We ran transition-state theory on rev-vdW-DF2//r²SCAN+rVV10 on the reaction O-Ni(EtCp)* + H2O → O-Ni(OH)* + EtCpH (co-reactant's ligand exchange; following O-H* + Ni(EtCp)2 → O-Ni(EtCp)* + EtCpH; the grafted Ni is bonded to one O and one OH of the surface) on hydroxylated α-cristobalite SiO$_2$(101) with 4.9 single silanols per nm² (surface supercell of 1.63 nm²) (remark: r2SCAN+rVV10 missed its lab check on barriers; a lower path may exist; the products lie above the transition state) and found that its base-10 logarithm of the rate constant (s⁻¹) at 300 °C, with the adsorbed state as the initial state is 1.8 and its base-10 logarithm of the rate constant (s⁻¹) at 400 °C, with the adsorbed state as the initial state is 3.4.